LuZnSn2 (space group P4/nmm), (100) surface, 6.4 Å film | DFT-PBEsol | surface energy per unit area 1.06 J/m^2
cubic niobium gallium fluoride (NbGaF<sub>6</sub>) (space group Fm-3m, #225), (0 0 1) surface plane, 4.5 Å film | DFT-PBEsol | surface energy per unit area 0.07 J/m^2
rhombohedral Ca<sub>2</sub>AsI (space group R-3m, #166), (11-20) surface plane, 4.3 Å film | DFT-r2SCAN | surface energy per unit area 0.63 J/m^2
tetragonal CaPt<sub>2</sub>Ga<sub>2</sub> intermetallic (space group P4/nmm, #129), (1 0 0) surface plane, 6.1 Å film | DFT-HSE06 (remark: doubtful: it includes the strain energy of another functional's geometry) | surface energy per unit area 1.08 J/m^2
ZrVGe (space group I4/mmm), (001) surface, 21.6 Å film | DFT-r2SCAN | surface energy per unit area 1.78 J/m^2
tetragonal CrFe<sub>2</sub>Al intermetallic (space group P4/mmm, #123), (1 1 0) surface plane, 3.9 Å film | DFT-PBEsol (remark: doubtful) | surface energy per unit area 2.57 J/m^2
Ca2AuO2Br (space group R-3m), (11-20) surface, 5.7 Å film | DFT-r2SCAN | surface energy per unit area 0.78 J/m^2
hexagonal PtPd<sub>5</sub> intermetallic (space group P-6m2, #187), (11-20) surface plane, 8.2 Å film | PET-OMAD-S (machine-learned potential) | surface energy per unit area 1.89 J/m^2
tetragonal Hf<sub>5</sub>MnFe<sub>4</sub> intermetallic (space group P4/mmm, #123), (1 1 0) surface plane, 8.8 Å film | DFT-r2SCAN | surface energy per unit area 2.05 J/m^2
CaNi4Sb2 (space group I4/mcm), (100) surface, 7.6 Å film | r2SCAN+rVV10 | surface energy per unit area 1.51 J/m^2
orthorhombic niobium cobalt boride (NbCoB<sub>2</sub>) (space group Pnma, #62), (0 1 0) surface plane, 6.3 Å film | DFT-r2SCAN | surface energy per unit area 3.35 J/m^2
orthorhombic NaCaClBr<sub>2</sub> (space group Cmcm, #63), (1 0 0) surface plane, 8.2 Å film | r2SCAN+D3(BJ) (remark: doubtful: it includes the strain energy of another functional's geometry) | surface energy per unit area 0.49 J/m^2
tetragonal Sc<sub>3</sub>CuAl<sub>2</sub> intermetallic (space group P4/mmm, #123), (1 0 1) surface plane, 12.3 Å film | HISS (remark: doubtful: it includes the strain energy of another functional's geometry) | surface energy per unit area 1.68 J/m^2
orthorhombic Au<sub>5</sub>Cu intermetallic (space group Cmmm, #65), (1 0 0) surface plane, 9.8 Å film | DFT-r2SCAN | surface energy per unit area 1.16 J/m^2
Hf3AuCu2Zn3 (space group P-62m), (10-10) surface, 6.0 Å film | DFT (LDA) (remark: doubtful: it includes the strain energy of another functional's geometry) | surface energy per unit area 2.51 J/m^2
monoclinic titanium aluminum vanadium carbide (TiAlV<sub>2</sub>C<sub>4</sub>) (space group C2/m, #12), (0 1 0) surface plane, 7.4 Å film | DFT-PBEsol | surface energy per unit area 3.30 J/m^2